Simulation summary

DFT (r2SCAN) run on BiCa3Pd8 (R3m, No. 160) finished: average atomic basin volume of calcium from Bader analysis = 13.4 Å³, average atomic basin volume of palladium from Bader analysis = 20.1 Å³, average atomic basin volume of bismuth from Bader analysis = 25.2 Å³
DFT (r2SCAN) run on CuIrLaSi2 (I-4m2, No. 119) finished: average atomic basin volume of lanthanum from Bader analysis = 20.1 Å³, average atomic basin volume of iridium from Bader analysis = 23.0 Å³, average atomic basin volume of copper from Bader analysis = 13.3 Å³, average atomic basin volume of silicon from Bader analysis = 15.3 Å³
DFT (r2SCAN) run on Ca8Ir2Sn (C2, No. 5) finished: average atomic basin volume of calcium from Bader analysis = 20.8 Å³, average atomic basin volume of iridium from Bader analysis = 58.8 Å³, average atomic basin volume of tin from Bader analysis = 62.2 Å³
r²SCAN+rVV10 run on KYb(C2O4)2·4H2O (C2/c, No. 15) finished: average atomic basin volume of potassium from Bader analysis = 19.6 Å³, average atomic basin volume of ytterbium from Bader analysis = 11.8 Å³, average atomic basin volume of hydrogen from Bader analysis = 2.0 Å³, average atomic basin volume of carbon from Bader analysis = 5.3 Å³, average atomic basin volume of oxygen from Bader analysis = 17.1 Å³
r²SCAN+rVV10 run on Ba2CaPd3Sb4 (P-4m2, No. 115) finished: average atomic basin volume of barium from Bader analysis = 27.1 Å³, average atomic basin volume of calcium from Bader analysis = 14.2 Å³, average atomic basin volume of palladium from Bader analysis = 24.2 Å³, average atomic basin volume of antimony from Bader analysis = 30.7 Å³
r²SCAN+rVV10 run on Bi3PS3 (P21/m) finished: average atomic basin volume of bismuth from Bader analysis = 23.5 Å³, average atomic basin volume of phosphorus from Bader analysis = 25.7 Å³, average atomic basin volume of sulfur from Bader analysis = 29.5 Å³
DFT (r2SCAN) run on Gd2Re3Si5 (P4/mnc, No. 128) finished: average atomic basin volume of gadolinium from Bader analysis = 16.4 Å³, average atomic basin volume of rhenium from Bader analysis = 19.5 Å³, average atomic basin volume of silicon from Bader analysis = 15.1 Å³
DFT (r2SCAN) run on TaNi14Cu (P4/mmm) finished: average atomic basin volume of tantalum from Bader analysis = 12.2 Å³, average atomic basin volume of nickel from Bader analysis = 10.9 Å³, average atomic basin volume of copper from Bader analysis = 10.6 Å³
DFT (r2SCAN) run on BaS3Ti (Pnma, No. 62) finished: average atomic basin volume of barium from Bader analysis = 25.2 Å³, average atomic basin volume of titanium from Bader analysis = 8.9 Å³, average atomic basin volume of sulfur from Bader analysis = 25.9 Å³
DFT (r2SCAN) run on Ba2SrCa (Cmmm) finished: average atomic basin volume of barium from Bader analysis = 52.2 Å³, average atomic basin volume of strontium from Bader analysis = 63.5 Å³, average atomic basin volume of calcium from Bader analysis = 61.2 Å³
DFT (r2SCAN) run on BIr (P63/mmc, No. 194) finished: average atomic basin volume of iridium from Bader analysis = 14.9 Å³, average atomic basin volume of boron from Bader analysis = 6.0 Å³
r²SCAN+rVV10 run on FrI5Rb4 (R-3m, No. 166) finished: average atomic basin volume of francium from Bader analysis = 47.1 Å³, average atomic basin volume of rubidium from Bader analysis = 31.0 Å³, average atomic basin volume of iodine from Bader analysis = 64.4 Å³